Q: What does transition-state theory on r²SCAN+rVV10 with PBEsol's prefactor give for an isolated Ru adatom at the B-type step of Ru(0001), triangular microfacet, with every third step-edge site occupied by Cu (remark: this method missed its lab check on barriers; the program warned about an electronic state; functionals disagree on its spin; the slab's magnetism may be an artefact; the added element's arrangement is assumed; the prefactor is assumed, and may be tenfold off)?
A: The push-out rate per path for descending the step at 25 °C is 2.6e+08 s⁻¹, the push-out rate per path for descending the step at 100 °C is 1.8e+09 s⁻¹, the push-out rate per path for descending the step at 250 °C is 1.5e+10 s⁻¹ and the push-out rate per path for descending the step at 400 °C is 5.1e+10 s⁻¹.

Q: What does transition-state theory on PBEsol with r²SCAN+rVV10's prefactor give for a single Mo adatom at a close-packed step on Mo(110) with Si in every other edge site (remark: the same calculation in r2SCAN+rVV10 missed its lab check on barriers; the adatom is metastable, as it's lower once it enters or rearranges the surface; the added element's arrangement is assumed; the prefactor is assumed, and may be tenfold off)?
A: The push-out rate per path for descending the step at 25 °C is 17 s⁻¹, the push-out rate per path for descending the step at 100 °C is 2900 s⁻¹, the push-out rate per path for descending the step at 250 °C is 990000 s⁻¹ and the push-out rate per path for descending the step at 400 °C is 2.5e+07 s⁻¹.

Q: What does transition-state theory on RPBE with r²SCAN+rVV10's prefactor give for a single Cu adatom at a B step (with a triangular microfacet), with Ag in every second site of its edge, of Cu(111) (remark: the same calculation in r2SCAN+rVV10 missed its lab check on barriers; the adatom is metastable, as it's lower once it enters or rearranges the surface; the added element's arrangement is assumed; the prefactor is assumed, and may be tenfold off)?
A: The push-out rate per path for descending the step at 25 °C is 1.6e+10 s⁻¹ and the push-out rate per path for descending the step at 100 °C is 4.3e+10 s⁻¹.

Q: What does transition-state theory on r²SCAN+rVV10 with PBEsol's prefactor give for a single Rh adatom at an A-type step on Rh(111) with 50% Sn in the edge row, at every other site (remark: this method missed its lab check on barriers; the slab's magnetism may be an artefact; the added element's arrangement is assumed; the prefactor is assumed, and may be tenfold off; only a scale, as the barrier is under 3 kT)?
A: The push-out rate per path for descending the step at 400 °C is 1.7e+11 s⁻¹.

Q: What does transition-state theory on PBEsol with r²SCAN+rVV10's prefactor give for a single Ir adatom at an A step (with a square microfacet), with Al in every second site of its edge, of Ir(111) (remark: the same calculation in r2SCAN+rVV10 missed its lab check on barriers; the adatom is metastable, as it's lower once it enters or rearranges the surface; the added element's arrangement is assumed; the prefactor is assumed, and may be tenfold off; only a scale, as the barrier is under 3 kT)?
A: The push-out rate per path for descending the step at 100 °C is 1.3e+11 s⁻¹, the push-out rate per path for descending the step at 250 °C is 2.9e+11 s⁻¹ and the push-out rate per path for descending the step at 400 °C is 4.7e+11 s⁻¹.